MgCaSbH (space group P4/nmm, No. 129) (fixed CaMgBiH cell) was studied in HSE06, where its calculated bandgap energy equals 0.9 eV.

Within PBEsol, NiLaSi2 (space group R3m, No. 160) (fixed SrNiSi2 cell) is found to have an in-plane ρλ product of 15.73 10⁻¹⁶ Ω m² and a product of resistivity and electron mean free path along the c direction of 23.83 10⁻¹⁶ Ω m².